When the Ag_C defect in carbon (C) (No. 227) (charge -2, spin 1/2, about Cs symmetry, nucleus: C with 4 C at 1.49 to 1.56 Å, 1.49 Å from the atom with the most spin, mean of 3 alike) is calculated with r²SCAN on HSE06 geometries (remark: in a test radical the isotropic part was over 25% off the all-electron value), the ¹³C isotropic hyperfine parameter a_iso is -18.5 MHz and the b(¹³C) (where A∥ = a + 2b) is -0.53 MHz. We ran PBEsol on HSE06 geometries on Ga_Si-C_i in 4H-carborundum (4H polytype, charge 0, spin 1/2, on the quasi-cubic site of Si, about Cs symmetry, nucleus: C with 4 Si at 1.86 to 1.90 Å, 3.02 Å from the atom with the most spin, mean of 2 alike) and found that its ¹³C isotropic hyperfine parameter a_iso is 10.8 MHz, its b(¹³C) (where A∥ = a + 2b) is 1.91 MHz and its ∫(ρ↑ − ρ↓) dV over the atom's Voronoi cell is 0.018 electrons.